{"formula": "Ni4CuAuIn6", "sg": "Immm", "xc": "revPBE", "remark": "doubtful: it includes the strain energy of another functional's geometry", "energy relative to the composition-weighted average of Ni₂AuIn₃ and Ni₂CuIn₃ in their Cmmm forms [meV atom⁻¹]": 5.465}